Simulation summary

1. CaF2-type CoSi2, Co-site Zn: r2SCAN meta-GGA (remark: not checked against measurements) V_rel 7.0 Å3, slope of the defect formation energy versus biaxial strain in the (001) plane (tensile positive) -69 meV/%, slope of defect formation energy vs. axial tensile strain, uniaxial stress in the [100] direction -21 meV/%
2. Ta in No. 229, interstitial Cl (Cl_i) diffusion, at the highest saddle for diffusion in three dimensions, Cl next to 8 Ta: r2SCAN meta-GGA (remark: rough, from a coarse k-mesh) V_rel 20.8 Å3
3. m-ZrO2, O vacancy, in its lowest form at each charge: DD-r²SCAN (remark: not checked against measurements) relaxation volume of the defect with charge +2, electron chemical potential at the VBM -0.5 Å3, relaxation volume at charge +2, Fermi level at the bottom of the conduction band 0.2 Å3, biaxial strain coefficient of the formation energy ((001) plane, tensile strain positive) in charge state +2, Fermi energy at the valence-band maximum 52 meV/%, formation energy change per unit tensile strain under [100] uniaxial stress, q = +2, EF at the valence band maximum 49 meV/%
4. Pt in No. 225, substitutional Cd: GGA-PBEsol (remark: this method missed its lab check) V_rel 2.6 Å3, slope of the defect formation energy versus biaxial strain in the (111) plane (tensile positive) -37 meV/%, slope of defect formation energy vs. axial tensile strain, uniaxial stress in the [100] direction -8 meV/%
5. diamond cubic Si, Y at an interstitial site, in its lowest form at each charge: HSE06 hybrid DFT (remark: the spin is unsure) relaxation volume of the defect with charge +1, electron chemical potential at the VBM 22.9 Å3, relaxation volume at charge +1, Fermi level at the bottom of the conduction band 20.0 Å3, biaxial strain coefficient of the formation energy ((001) plane, tensile strain positive) in charge state +1, Fermi energy at the valence-band maximum -176 meV/%, minimum ∂E_form/∂ε over orientations, uniaxial tension along [110] with lateral relaxation, charge state +1, Fermi level at Ev -91 meV/%, max. dE_f/dε over orientations (uniaxial stress ∥ [110], tensile ε > 0, q = +1, EF = E_VBM) -74 meV/%
6. TiSi2 in No. 70, interstitial F (F_i) diffusion, at the highest saddle for diffusion in three dimensions, F next to 1 Si and 1 Ti: r2SCAN meta-GGA (remark: rough, from a coarse k-mesh) V_rel 14.8 Å3
7. Mo3Al8 in No. 12, Mo vacancy, site of multiplicity 4 and symmetry m, cell with β = 101°: r2SCAN meta-GGA relaxation volume V_rel calculated with a supercell of 99 lattice sites -1.2 Å3
8. ferroelectric orthorhombic HfO2, Fe at an interstitial site, in the lowest form on its migration path: HSE06 hybrid DFT (remark: a rival form or path lies close; not checked against measurements) relaxation volume of the defect with charge +3, electron chemical potential at the VBM 17.1 Å3, relaxation volume at charge +3, Fermi level at the bottom of the conduction band 21.3 Å3
9. theta-Al2Cu in No. 140, Al-site Rh: RPBE (remark: not checked against measurements) V_rel -5.2 Å3, slope of the defect formation energy versus biaxial strain in the (001) plane (tensile positive) -33 meV/%, slope of defect formation energy vs. axial tensile strain, uniaxial stress in the [100] direction -10 meV/%
10. Ir in Fm-3m, In on Ir's site: r2SCAN meta-GGA relaxation volume V_rel calculated with a supercell of 216 lattice sites 4.8 Å3, distance from the point-defect atom to the closest iridium atom 2.77 Å, Bader charge on the In point-defect atom 1.04 e
11. beta-Si3N4 in No. 176, In at an interstitial site, in the lowest form on its migration path: HSE06 hybrid DFT (remark: not checked against measurements) relaxation volume of the defect with charge +1, electron chemical potential at the VBM 7.4 Å3, relaxation volume at charge +1, Fermi level at the bottom of the conduction band 9.6 Å3
12. zinc-blende GaP, P-site Cl, in its lowest form at each charge: r2SCAN meta-GGA (remark: not checked against measurements) V_rel (q = 0) 5.2 Å3, minimum dE_f/dε over defect orientations for biaxial tensile strain in the (001) plane, charge state 0 -105 meV/%, max. slope of formation energy vs. (001) biaxial tensile strain across orientational variants of the defect, charge 0 113 meV/%, dE_f/dε for uniaxial stress ∥ [110] (ε > 0 in tension, q = 0, min. over orientations) -52 meV/%, strain derivative of the defect formation energy for uniaxial stress along [110] (tensile strain positive), charge state 0, maximum over defect orientations 123 meV/%
13. diamond (C), Al at an interstitial site, in the lowest form on its migration path: GGA-PBEsol (remark: the same calculation in r2SCAN missed its lab check) relaxation volume of the defect with charge +3, electron chemical potential at the VBM 14.5 Å3, relaxation volume at charge +3, Fermi level at the bottom of the conduction band 17.0 Å3
14. beta-Ga2O3 in No. 12, O-site C adjacent to Ga-site Si, in its lowest form at each charge: HSE06 hybrid DFT (remark: not checked against measurements) V_rel (q = 0) -0.1 Å3
15. AlAu in No. 11, Al vacancy, the 2e Al site whose nearest neighbor is Au at 2.59 Å, cell with β = 92°: r2SCAN meta-GGA relaxation volume V_rel calculated with a supercell of 240 lattice sites -7.6 Å3, shortest vacancy–Au distance 2.51 Å
16. ZnGaInO4 in No. 10, In-site W adjacent to the Zn vacancy, with its cations ordered, in its lowest form at each charge: HSE06 hybrid DFT (remark: not checked against measurements) relaxation volume of the defect with charge +1, electron chemical potential at the VBM -2.3 Å3, relaxation volume at charge +1, Fermi level at the bottom of the conduction band 1.4 Å3, biaxial strain coefficient of the formation energy ((001) plane, tensile strain positive) in charge state +1, Fermi energy at the valence-band maximum 103 meV/%, formation energy change per unit tensile strain under [100] uniaxial stress, q = +1, EF at the valence band maximum -12 meV/%
17. ZrSi in Cmcm, off-center N on Si's site: r2SCAN meta-GGA relaxation volume V_rel calculated with a supercell of 192 lattice sites -2.5 Å3, distance from the point-defect atom to the closest zirconium atom 2.03 Å, N defect-atom offset from the site center, Δr 0.89 Å, Bader charge on the N point-defect atom -1.72 e
18. rock-salt MgO, O-site N adjacent to the O vacancy, in its lowest form at each charge: HSE06 hybrid DFT (remark: not checked against measurements) relaxation volume of the defect with charge -1, electron chemical potential at the VBM 7.0 Å3, relaxation volume at charge -1, Fermi level at the bottom of the conduction band -3.3 Å3, lower bound over defect orientations of the formation energy change per unit tensile biaxial strain in the (001) plane, charge -1, Fermi level at VBM -102 meV/%, maximum dE_f/dε over defect orientations for biaxial tensile strain in the (001) plane, q = -1, EF at the VBM -93 meV/%, minimum ∂E_form/∂ε over orientations, uniaxial tension along [110] with lateral relaxation, charge state -1, Fermi level at Ev -49 meV/%, max. dE_f/dε over orientations (uniaxial stress ∥ [110], tensile ε > 0, q = -1, EF = E_VBM) -41 meV/%
19. ZrHfO4 in No. 7, O-site N adjacent to the O vacancy, an ordered alloy, in its lowest form at each charge: DD-r²SCAN (remark: not checked against measurements) relaxation volume of the defect with charge -1, electron chemical potential at the VBM 0.8 Å3, relaxation volume at charge -1, Fermi level at the bottom of the conduction band -1.4 Å3, biaxial strain coefficient of the formation energy ((001) plane, tensile strain positive) in charge state -1, Fermi energy at the valence-band maximum -38 meV/%, formation energy change per unit tensile strain under [100] uniaxial stress, q = -1, EF at the valence band maximum 20 meV/%
20. fcc Cu, substitutional Ag: r2SCAN meta-GGA (remark: the same calculation in PBEsol missed its lab check) V_rel 6.3 Å3, slope of the defect formation energy versus biaxial strain in the (111) plane (tensile positive) -82 meV/%, slope of defect formation energy vs. axial tensile strain, uniaxial stress in the [100] direction -11 meV/%
21. bcc Mo, substitutional Hf: GGA-PBEsol (remark: this method missed its lab check) V_rel 3.9 Å3, slope of the defect formation energy versus biaxial strain in the (110) plane (tensile positive) -75 meV/%, slope of defect formation energy vs. axial tensile strain, uniaxial stress in the [100] direction -33 meV/%
22. zinc-blende SiGe in No. 216, Si-site P adjacent to H at an interstitial site, an ordered alloy, in its lowest form at each charge: DD-r²SCAN (remark: not checked against measurements) V_rel (q = 0) 1.8 Å3, formation energy sensitivity to equibiaxial tensile strain in the (001) plane for the defect with charge 0, ∂E_form/∂ε -13 meV/%, dE_f/dε for uniaxial stress ∥ [110] (ε > 0 in tension, q = 0, min. over orientations) -15 meV/%, strain derivative of the defect formation energy for uniaxial stress along [110] (tensile strain positive), charge state 0, maximum over defect orientations 3 meV/%
23. hexagonal La2O3, O-site C, in its lowest form at each charge: r2SCAN meta-GGA (remark: not checked against measurements) relaxation volume of the defect with charge -1, electron chemical potential at the VBM 8.6 Å3, relaxation volume at charge -1, Fermi level at the bottom of the conduction band 8.3 Å3
24. 2H-AlN, Al-site Ta, in its lowest form at each charge: r2SCAN meta-GGA (remark: not checked against measurements) V_rel (q = 0) 7.1 Å3, formation energy sensitivity to equibiaxial tensile strain in the (001) plane for the defect with charge 0, ∂E_form/∂ε -232 meV/%, strain coefficient of the formation energy for uniaxial stress along [100], tension positive, charge state q = 0 -83 meV/%